DFT results

According to r2SCAN+D3(BJ), a sheet of ZrS2Br2 in P-1 (4 layers) has an average nearest-neighbour interatomic distance of 2.428 Å.

At the vdW-DF2 level, Zr10Mo10B2C13 in P1 (far pair) shows a D(E) averaged from about 0.4 eV below to about 0.4 eV above E_F of 0.467 states/eV per atom.

According to DFT (r2SCAN), the (010) face of MgCoAs in No. 62 (7.9 Å thick film) has an average nearest-neighbour interatomic distance of 2.425 Å, a separation of the film's two opposite outermost atomic planes of 6.155 Å and a shortest nearest-neighbor distance of 2.219 Å.

According to DFT-PBEsol, CuHfNS in No. 166 has an average electron effective mass of 0.79 mₑ.

At the hybrid DFT (HSE06) level, the (100) surface of ZrAu2 in I4/mmm (8.9 Å film) shows a vacuum work function of 4.06 eV.

According to DFT-PBEsol, BaGaAl in No. 187 has a D(E) averaged from about 0.2 eV below to about 0.2 eV above E_F of 0.716 states/eV per atom, an avg. Fermi velocity v_F of 2.764 10⁵ m/s, a shear modulus (VRH average) of 25.76 GPa, a Hill-averaged Young's modulus of 63.53 GPa, an elastic stiffness constant C11 of 82.79 GPa and an elastic stiffness constant C12 of 32.40 GPa.

At the r2SCAN+SOC level, the (110) face of Pt2Ag3 in No. 84 (8.9 Å thick film) (remark: doubtful: it includes the strain energy of another functional's geometry) shows an E_surf of 1.63 J m⁻².

According to DFT-PBEsol, the (001) face of Ti2NbPt3 in No. 74 (17.7 Å thick film) has a net magnetization of 0.00 Bohr magnetons per atom.

According to DFT-PBEsol, AlPd11Sn4 in No. 123 (middle dopant–dopant configuration) (remark: doubtful) has an energy of the pair relative to the two isolated defects of 1.107 eV.

According to DFT-PBEsol, BaCa2Ag3O6 in No. 12 has a formation energy of -1.51 eV atom⁻¹.

At the DFT (r2SCAN) level, the (100) face of InAl8 in No. 139 (4.4 Å thick film) shows a D(E) averaged from about 0.2 eV below to about 0.2 eV above E_F of 0.524 states/eV per atom.

At the r2SCAN+rVV10 level, MoSi2-type Au2Al shows a D(E) averaged from about 0.4 eV below to about 0.4 eV above E_F of 0.221 states/eV per atom.

At the DFT (LDA) level, a neutral Sc_{i} center in ScNbPt2Sn2 in No. 31 (24-atom supercell) (remark: doubtful: the moment doesn't fit the electron count, so bands are partly filled on this k-mesh) shows a net spin magnetic moment per cell of 1.57 μB and a maximum spin magnetic moment on a single atom of 0.705 μB.

At the DFT (r2SCAN) level, Si substituting for N in SrCa2N2 in P-3m1 (1 in 12) (remark: doubtful) shows a maximum spin magnetic moment on a single atom of 0.420 μB.

According to DFT (r2SCAN), a neutral Al_{Co} center (13-fold site) in Co2Cu2Al3 in No. 8 (35-atom supercell) has a mean radial shift ⟨Δr⟩ of the defect's first neighbours (negative if inward) of 0.047 Å and a largest displacement of a host atom of 0.177 Å.

According to PET-MAD-S 1.6 (machine-learned potential), the (100) face of La2AlSi in No. 11 (11.7 Å thick film) has an E_surf of 1.12 J m⁻².

At the PBEsol+DMFT level, a Na_{Ni} center in L10 NiPt in No. 123 (substitution level 1/16) shows a largest lasting magnetic moment of any d shell in the paramagnetic regime of 0.419 μB and a maximum instantaneous local moment of a d shell of 1.068 μB.

At the TASK level, the (100) face of Fe13Si2 in No. 12 (11.3 Å thick film) shows a net magnetization of 2.31 Bohr magnetons per atom.

At the PET-OMat-S (machine-learned potential) level, a neutral V_{Fe} center in Ti2FeCoSb2 in No. 115 (relative to the pure elements, supercell of 24 atoms) shows a formation energy of 0.74 eV.

At the DFT (r2SCAN) level, the (100) face of V5Al2 in No. 12 (4.6 Å thick film) shows an E_surf of 2.52 J m⁻².

According to DFT-PBEsol, the (010) face of cotunnite hafnium oxide (9.9 Å thick film) has an ionization potential of 7.27 eV.

At the DFT-PBEsol level, a neutral H vacancy (site 2 of 2) in Li3RhH4 in Cmcm (48-atom cell) (remark: doubtful: the result may have an error that comes from the set-up or the analysis) shows a maximum spin magnetic moment on a single atom of 0.168 μB.

According to MACE-MPA-0 (machine-learned potential), Mn3SiC in No. 140 has a shear modulus (VRH average) of 72.98 GPa, a Hill-averaged Young's modulus of 192.6 GPa, an elastic stiffness constant C11 of 344.4 GPa, an elastic stiffness constant C12 of 105.9 GPa, an elastic stiffness constant C13 of 99.80 GPa and an elastic stiffness constant C33 of 305.7 GPa.

According to MACE-MPA-0 (machine-learned potential), Si substituting for P in Ag3PSe4 in Pmn21 (1 in 4) has a substitutional energy of -1.07 eV.

At the HSE03 level, the (100) surface of TiAl3N4 in I4/mmm (10.3 Å film) shows a vacuum work function of 1.90 eV.

According to DFT (LDA), a Si_{P} center (site 4 of 6) in ordered Ga0.625Al0.375P0.75As0.25 in No. 8 (substitution level 1/12) (remark: doubtful: it includes the strain energy of another functional's geometry) has a substitutional energy of 1.74 eV.

According to PET-MAD-S 1.6 (machine-learned potential), CsLaSnF6 in No. 150 has a formation energy of -3.47 eV atom⁻¹.

At the B1WC level, a S_{O} center (next to 2 Bi and 1 In) in InBiO4 in No. 65 (substitution level 1/16) shows a calculated maximum gap around the Fermi energy of 1.151 eV.

According to hybrid DFT (HSE06), the (100) face of HfTiZnGa in No. 119 (8.2 Å thick film) has a vacuum work function of 4.03 eV.

According to revPBE0, ordered Sn0.25Ge0.5Si0.25Se2 in No. 3 has a calculated electronic band gap of 3.47 eV.

At the DFT (r2SCAN) level, Fe2CuCo2Pt4 in No. 12 shows a ρ of 14.76 g/cm^3, an average nearest-neighbour interatomic distance of 2.580 Å, a lattice constant a of 8.382 Å, a length of lattice vector b of 3.835 Å, a unit cell dimension c of 7.890 Å and a lattice angle β of the conventional cell of 107.8 degrees.

According to DFT (r2SCAN), the (010) face of scandium(III) telluride in No. 71 (14.4 Å thick film) has an ionization potential of 5.17 eV.